{"compound": "α-alumina", "system": "Cu_i–N_O pair, in its lowest form at each charge", "method": "r2SCAN meta-GGA", "remark": "not checked against measurements", "relaxation volume for q = +2, EF at the VBM [Å³]": 13.4, "relaxation volume at charge +2, Fermi level at the bottom of the conduction band [Å³]": 29.3}
{"compound": "sinoite (disilicon dinitride oxide)", "system": "v_Si–v_N pair, in its lowest form at each charge", "method": "HSE06 hybrid DFT", "remark": "not checked against measurements", "relaxation volume in charge state 0 [Å³]": -16.9}
{"compound": "θ-TaN", "space_group": "P-6m2", "system": "Au on Ta's site", "method": "RPBE", "remark": "not checked against measurements", "defect relaxation volume [Å³]": 4.1, "biaxial strain coefficient of the formation energy, (001) plane, tensile strain positive [meV/%]": -214, "strain derivative of the defect formation energy under uniaxial tension along [100] [meV/%]": -76}
{"compound": "cubic carbon (C)", "space_group": "Fd-3m, no. 227", "system": "point defect Au_C, in its lowest form at each charge", "method": "DD-r2SCAN", "remark": "the spin is unsure", "relaxation volume for q = +1, EF at the VBM [Å³]": 15.0, "relaxation volume at charge +1, Fermi level at the bottom of the conduction band [Å³]": 15.8, "strain derivative of the defect formation energy, dE_f/dε, for biaxial tension in the (001) plane, q = +1, EF at the VBM [meV/%]": -782, "strain derivative of the defect formation energy for uniaxial stress along [110] (tensile strain positive), charge state +1, EF at the VBM, minimum over defect orientations [meV/%]": -435, "maximum strain derivative of the defect formation energy over orientations, uniaxial tension along [110], charge state +1, Fermi level at the VBM [meV/%]": -339}
{"compound": "tetragonal titanium trialuminide (Al3Ti)", "space_group": "I4/mmm, no. 139", "system": "point defect C_i, D022 structure", "method": "r2SCAN meta-GGA", "ΔV_rel, 256-site supercell [Å³]": 6.2, "nearest defect atom–Al distance [Å]": 1.99, "Q_Bader(C), defect atom [e]": -3.03}
{"compound": "zinc-blende SiGe", "system": "point defect P_i, an ordered alloy, in the lowest form on its migration path", "method": "r2SCAN meta-GGA", "remark": "a rival form or path lies close; not checked against measurements", "relaxation volume for q = -1, EF at the VBM [Å³]": 19.3, "relaxation volume at charge -1, Fermi level at the bottom of the conduction band [Å³]": 22.1}
{"compound": "beta-gallium oxide", "system": "point defect Pt_Ga, in its lowest form at each charge", "method": "r2SCAN meta-GGA", "remark": "not checked against measurements", "relaxation volume for q = +1, EF at the VBM [Å³]": 2.9, "relaxation volume at charge +1, Fermi level at the bottom of the conduction band [Å³]": 10.2, "strain derivative of the defect formation energy, dE_f/dε, for biaxial tension in the (001) plane, q = +1, EF at the VBM [meV/%]": -49, "rate of change of formation energy with axial tensile strain, stress applied along [100] only, charge +1, electron chemical potential at the valence band maximum [meV/%]": 4}
{"compound": "hexagonal La2O3", "space_group": "P-3m1", "system": "Al on La's site, in its lowest form at each charge", "method": "HSE06 hybrid DFT", "remark": "not checked against measurements", "relaxation volume in charge state 0 [Å³]": -2.9, "dE_f/dε for biaxial strain in the (001) plane, tension positive, q = 0 [meV/%]": 217, "strain derivative of the defect formation energy under uniaxial tension along [100], charge state 0 [meV/%]": 37}